First-principles data

According to r2SCAN meta-GGA, Au on Si's site in α-quartz SiO2 [P3221] (remark: this charge state isn't settled) has a distance from the Au atom to its nearest neighbour, O (charge -3) of 2.05 Å and a displacement of the Au atom from the lattice site (charge -3) of 0.72 Å.